DFT results

[r2SCAN] Cs4Pa3UO12 in Im-3m: site-resolved magnetic moment (U) = 0.93 μ_B
[r2SCAN shifted to the HSE06 gap] CuIrMg2O6 in #1: theoretical offset of the absorption onset above the band gap = 0.15 eV, threshold energy for direct absorption of 10 per micrometer = 1.75 eV, α_dir(589 nm) = 67 per μm, ideal PCE at 0.5 μm absorber thickness (direct transitions only) = 25.8 %
[r2SCAN] Ta2PdPt9 in P4/mmm: resistivity–mean free path product along the worst axis = 29.7 ×10⁻¹⁶ Ω m²
[r2SCAN] Y2Cu4ZnGe3 in P-4m2: shortest Cu–Ge distance = 2.34 Å, shortest Cu–Zn distance = 2.44 Å, shortest Y–Ge distance = 3.06 Å
[r2SCAN] Sc2Pd3Ga2 in C2/m: Im ε_inter at ħω = 0.5 eV = 79, Im ε_inter at ħω = 0.75 eV = 57, Im ε_inter at ħω = 1 eV = 37, Im ε_inter at ħω = 1.25 eV = 26, Im ε_inter at ħω = 1.5 eV = 23, Im ε_inter at ħω = 2 eV = 13
[r2SCAN shifted to the HSE06 gap] CsLiSO4 in P21/c: n∞ = 1.55, high-frequency dielectric constant ε∞ = 2.42, refractive index n (λ = 589 nm) = 1.56, long-wavelength refractive-index anisotropy = 0.007, birefringence at a wavelength of 589 nm = 0.007, Abbe number (νd) = 79
[r2SCAN] Sr3YB24 in Pmmm: per-atom electron population of the occupied Y(4d) states = 1.5, Y 4d-band center vs. EF (occupied states) = -4.38 eV, per-atom electron population of the occupied B(2p) states = 2.5, B 2p-band center vs. EF (occupied states) = -5.22 eV
[r2SCAN] Au2Pd9Sb in #123: per-atom electron population of the occupied Pd(4d) states = 9.4, Pd 4d-band center vs. EF (occupied states) = -2.46 eV, per-atom electron population of the occupied Au(5d) states = 9.7, Au 5d-band center vs. EF (occupied states) = -4.04 eV, per-atom electron population of the occupied Sb(5s) states = 1.6, Sb 5s-band center vs. EF (occupied states) = -10.14 eV
[r2SCAN] Bi5Gd3O12 in #217: spontaneous magnetization = 0.24 T
[r2SCAN+rVV10] Ag3CdCl8 in #12: DOS at the Fermi level = 0.35 per eV per atom
[r2SCAN+rVV10] In2AsP in P-4m2: shear modulus of elasticity = 31.1 GPa, elastic modulus = 80.5 GPa, lateral contraction ratio ν = 0.29, density = 5.20 g cm⁻³, K = 65.2 GPa, elastic anisotropy (universal index) = 0.68
[r2SCAN+rVV10] Ge3Se4Sr in #6: energy separation between the two highest valence bands = 0.16 eV